First-principles data

crystal, space group, functional, remark, E_f [eV atom⁻¹]
LiAg3ZrSe4, P-43m, DFT (r2SCAN), -, -0.8
HfTe2S, P21/m, rVV10, -, -0.8
HfTi2GeO8, Cmmm, DFT (r2SCAN), -, -3.1
Ca2CuAuO4, P4/mmm, mBEEF, -, -1.8
K3P, P63/mmc, DFT (r2SCAN), -, -0.3
HfZr3, Pmm2, PET-OMAD-S (machine-learned potential), -, 0.0
Ti3Ge4Si2, C222, DFT (r2SCAN), -, -0.4
Ni6BiSb, Cmmm, MACE-MPA-0 (machine-learned potential), -, 0.0
Nb5Pb, Cmmm, PET-OMAD-S (machine-learned potential), -, 0.1
Y3Si, Pm-3m, DFT (LDA), -, -0.3
TaNiCu, P-6m2, DFT (PBEsol), -, -0.1
AlGaB2Sb3As, Pm, SevenNet-l3i5 (machine-learned potential), -, 0.2
SrCa3Ag, Pm-3m, r2SCAN+rVV10, -, -0.1
NbAgCoNi3, R3m, MACE-MPA-0 (machine-learned potential), -, -0.1
KBa2BiO5, Immm, SevenNet-l3i5 (machine-learned potential), -, -1.9
Na2YLiI5Br, P1, DFT (LDA), doubtful: it includes the strain energy of another functional's geometry, -1.7
ordered MgAgGaSe1.5S1.5, P1, DFT (PBEsol), -, -0.7
VCo2, Immm, MACE-MPA-0 (machine-learned potential), -, -0.1
LaYIr4, F-43m, hybrid DFT (HSE06), doubtful: it includes the strain energy of another functional's geometry, -0.8
MnRuAuAl, F-43m, hybrid DFT (HSE06), -, -0.4
W4Ag, I4/m, DFT (PBEsol), -, 0.5
Cs2MgPbS4, I-42m, LDA+SOC, -, -1.0
YPt2Al3, P6/mmm, SOGGA, -, -1.0
MgGeSe3, R-3, BLYP, -, -0.5
Pd7Ga, Fm-3m, SOGGA, -, -0.3
Y2ScIn2, Immm, DFT (r2SCAN), -, -0.5
TiWCr2, Fm-3m, DFT (PBEsol), -, 0.0
La2SrIn, P4/mmm, DFT (r2SCAN), -, -0.2
SrAgZn2Sn, Imm2, PET-MAD-S 1.6 (machine-learned potential), -, -0.3
WMo2, Fd-3m, optB86b-vdW, -, 0.4
Sr2Ti2SnO8, C2/m, DFT (r2SCAN), -, -3.0
Hf3NbAl2, P-3m1, hybrid DFT (HSE06), doubtful: it includes the strain energy of another functional's geometry, -0.3